Calculated properties

Formula  Case  Method  Remark  Total Bader charge summed over the adsorbate atoms, net of nuclear charge [e]  ΔE_vac on adsorption [eV]
HNEt2 adsorbed on hydroxylated anatase TiO2(001), with 4.7 terminal OH per nm²  intact molecule, surface coverage 0.78 nm^-2  r²SCAN+rVV10  the real surface's reconstruction is left out; at best metastable, as a reacted form is lower in r2SCAN+rVV10  0.15  -0.65